Simulation summary

At the HSE06 hybrid DFT level, the neutral W vacancy (next to 6 S) in hexagonal MoW3S6Se2 (space group P-6m2) (36-atom cell, from the pure elements) (remark: doubtful: it includes the strain energy of another functional's geometry) shows a formation enthalpy of 6.5 eV.

According to PBEsol+D3, the neutral In vacancy (site 2 of 3) in monoclinic Al2Ga2In3Sb7 (space group Cm) (42-atom cell, from the pure elements) (remark: doubtful: it includes the strain energy of another functional's geometry) has a formation enthalpy of 2.1 eV.

At the DFT (PBEsol) level, a neutral Li interstitial in CsSrF3 (space group R-3c) (30-atom cell, from the pure elements) shows a formation enthalpy of 1.5 eV.

At the DFT (PBEsol) level, a neutral C interstitial in Pd3AgZn (space group C2/m) (30-atom cell, from the pure elements) shows a formation enthalpy of 1.8 eV.

At the HSE06 hybrid DFT level, neutral antisite Hg on the S sublattice in tetragonal Hg4SSeTe2 (space group I-42m) (32-atom cell, from the pure elements) (remark: doubtful: it includes the strain energy of another functional's geometry) shows a formation enthalpy of 1.8 eV.

At the DFT-LDA level, neutral antisite In on the Ga sublattice (site 1 of 2) in rhombohedral Ga2InP3 (space group R3) (24-atom cell, from the pure elements) (remark: doubtful: it includes the strain energy of another functional's geometry) shows a formation enthalpy of 0.4 eV.

According to DFT (PBEsol), the neutral Ag vacancy (site 4 of 4) in trigonal InCuAg4 (space group P3m1) (24-atom cell, from the pure elements) has a formation enthalpy of 1.1 eV.

According to MACE-MPA-0 (machine-learned potential), the neutral S vacancy in rhombohedral NiTeS2 (space group R-3m) (28-atom cell, from the pure elements) has a formation enthalpy of -0.1 eV.

At the MS2 level, a neutral Hf interstitial in Hf2Se3 (space group P-31c) (40-atom cell, Hf-rich) (remark: doubtful: it includes the strain energy of another functional's geometry) shows a formation enthalpy of 0.8 eV.

At the BEEF-vdW level, a neutral N interstitial in Sr3CaAl8 (space group P3m1) (36-atom cell, from the pure elements) (remark: doubtful: it includes the strain energy of another functional's geometry) shows a formation enthalpy of -0.7 eV.

At the DFT (PBEsol) level, a neutral H interstitial in Zr2S3 (space group R-3) (40-atom cell, Zr-rich) shows a formation enthalpy of 0.4 eV.

At the BEEF-vdW level, the neutral Ni vacancy (next to 2 Cr and 10 Ni) in cubic Ni7Cr (space group Fm-3m) (32-atom cell, Ni-rich) (remark: doubtful: it includes the strain energy of another functional's geometry) shows a formation enthalpy of 1.3 eV.

According to r2SCAN+rVV10, a neutral interstitial H atom in rhombohedral PtBi2NiO6 (space group R3) (30-atom cell, from the pure elements) (remark: doubtful: it includes the strain energy of another functional's geometry) has a formation enthalpy of 0.6 eV.

At the r2SCAN meta-GGA level, the neutral Se vacancy (site 3 of 4) in a sheet of WTa3Se8 (36-atom cell, from the pure elements) shows a formation enthalpy of 2.9 eV.

According to HSE06 hybrid DFT, neutral antisite Zr on the Ge sublattice in orthorhombic TiZrGeSi3 (space group C222_1) (36-atom cell, from the pure elements) (remark: doubtful: it includes the strain energy of another functional's geometry) has a formation enthalpy of 1.0 eV.

At the SevenNet-l3i5 (machine-learned potential) level, a neutral He interstitial in CsMg2Zn2As3 (space group Pmmm) (32-atom cell, from the pure elements) shows a formation enthalpy of 0.0 eV.